We ran DFT (PBE) on HfZr$_{2}$NbO$_{8}$ (#25) (remark: doubtful) and found that its mean density of states in a window of roughly ±0.4 eV centred on E$_{F}$ is 0.258 states/eV per atom.
We ran PBE+D3(BJ) on ReSTe (#160) (biaxially strained by +2% in the (0001) plane, cell otherwise fixed) and found that its mean density of states in a window of roughly ±0.2 eV centred on E$_{F}$ is 0.789 states/eV per atom, its average band velocity magnitude at E$_{F}$ is 2.990 10⁵ m/s, its E$_{strained}$ − E$_{unstrained}$ is 7.582 meV atom⁻¹ and its direction-averaged in-plane stress σ$_{ip}$ (positive for tension) is 2.946 GPa.
When GaAlAs$_{2}$ (#31) (constrained to the GaAlP$_{2}$ lattice) is calculated with DFT (PBE), the shear modulus (VRH average) is 41.85 GPa, the isotropic Young's modulus in the Voigt–Reuss–Hill (VRH) scheme is 111.1 GPa, the ν$_{VRH}$ is 0.327, the v$_{L}$ (polycrystal) is 5.765 km/s and the transverse sound velocity v$_{t}$ of the polycrystalline aggregate is 2.922 km/s.
When Cu$_{2}$ClBr (#156) (-0.8% (0001) biaxial strain) is calculated with PET-MAD-S 1.6 (machine-learned potential), the E$_{strained}$ − E$_{unstrained}$ is 0.614 meV atom⁻¹ and the direction-averaged in-plane stress σ$_{ip}$ (positive for tension) is -0.594 GPa.
We ran r²SCAN+rVV10 on SnHg$_{3}$S$_{4}$ (#123) (remark: doubtful: it includes the strain energy of another functional's geometry) and found that its heat of formation is -0.24 eV/atom.
We ran MACE-MPA-0 (machine-learned potential) on ZnO ([1$\bar{1}$00] axis strained uniaxially by -0.8%) and found that its E$_{strained}$ − E$_{unstrained}$ is 0.285 meV atom⁻¹ and its σ$_{uniaxial}$ (tensile > 0) is -0.915 GPa.
We ran MACE-MPA-0 (machine-learned potential) on InAuCuSn (#156) and found that its volume per atom is 21.3 Å³ per atom.
When MoSiC$_{2}$ (#156) ([0001] axis strained uniaxially by +3%) is calculated with PET-OMat-S (machine-learned potential), the volume per atom is 11.8 Å³ per atom.
When Al$_{3}$N$_{2}$As (#156) is calculated with PET-MAD-S 1.6 (machine-learned potential), the heat of formation is -0.90 eV/atom.
When TaCd$_{3}$ (#221) (+0.5% (001) biaxial strain) is calculated with PET-OMat-S (machine-learned potential), the volume per atom is 20.0 Å³ per atom.
As measured, unstrained BaTiO3 (Pm-3m) has a band gap of 3.41 eV (thermal gap from high-temperature equilibrium conductivity (above 600 C), conductivity minimum vs PO2). We ran GW (G₀W₀@PBE) on BaTiO$_{3}$ (#221) (constrained to the PbTiO$_{3}$ lattice) and found that its calculated smallest direct gap is 3.279 eV.
When ZnCrMnO$_{4}$ (#15) is calculated with r2SCAN meta-GGA, the net spin moment is 0.00 μB per atom.
We ran DFT (PBE) on ScLuO$_{3}$ (#161) and found that its volume per atom is 12.9 Å³ per atom.
When InBSb2 (R3m) is calculated with LAK, the volume per atom is 27.8 Å³ per atom.
We ran EAM (force field) on AuPb$_{4}$ (#68) ([100], [001] shear strain component = +3%) and found that its E$_{strained}$ − E$_{unstrained}$ is 0.773 meV atom⁻¹ and its shear stress τ is 0.281 GPa.
When KScAg$_{4}$O$_{4}$ (#119) is calculated with DFT (PBEsol), the heat of formation is -0.94 eV/atom.
Measurements on unstrained Fe0.5Ni0.5 (alloy, Fm-3m) find an ordered moment of 2.54 μB (single crystal, for Fe, 300 K, disordered, neutron scattering). When L10 NiFe (#123) ([001] axis strained uniaxially by +1.5%) is calculated with LAK, the mean density of states in a window of roughly ±0.2 eV centred on E$_{F}$ is 0.594 states/eV per atom, the average band velocity magnitude at E$_{F}$ is 5.154 10⁵ m/s, the spin polarisation of the electronic states near the Fermi level is -56.27 % and the max. atomic spin moment m$_{s}$ is 3.019 μB.
When PbBi2Te4 (phase not stated) at ambient pressure is measured, the band gap is 0.2 eV (approximate). When PbBi$_{2}$Te$_{4}$ (#119) (at a pressure of 3 GPa) is calculated with PBEsol+SOC, the calculated band gap is 0.00 eV.
We ran DFT (PBE) on KNaGeF$_{6}$ (#216) and found that its calculated smallest direct gap is 5.675 eV.
Experimentally, unstrained NbC (Fm-3m) has a density of 7.8 g/cm³ (298 K). When cubic NbC (+1.5% (001) biaxial strain) is calculated with DFT (PBE), the mass per unit volume is 7.580 g/cm³, the mean NN distance is 2.227 Å, the smallest first-neighbour distance of niobium is 2.227 Å, the maximum distance from Nb to its first-shell neighbors is 2.272 Å and the strain along the (001) plane normal is -0.503 %.
We ran PW91 on LiBS$_{2}$ (#160) (at a pressure of 8 GPa) and found that its directionally averaged hole effective mass (harmonic mean) is 0.791 m₀.
When HgAl$_{2}$SiO$_{6}$ (#164) is calculated with MACE-MPA-0+D3(BJ) (machine-learned potential), the frequency of the lowest Γ-point optical mode (negative values denote imaginary frequencies) is 41.17 cm-1.
In the lab, SrSnO3 (perovskite, Pnma) at ambient pressure shows an optical gap of 4.06 eV. When SrSnO$_{3}$ (#74) (at a pressure of 2.5 GPa) is calculated with WC, the calculated band gap is 1.80 eV.
When Mn$_{2}$STe (#160) ([0001], [11$\bar{2}$0] shear strain component = +0.75%) is calculated with revTPSS, the mean density of states in a window of roughly ±0.2 eV centred on E$_{F}$ is 0.362 states/eV per atom, the average band velocity magnitude at E$_{F}$ is 1.903 10⁵ m/s, the spin polarisation of the electronic states near the Fermi level is -45.56 % and the max. atomic spin moment m$_{s}$ is 4.369 μB.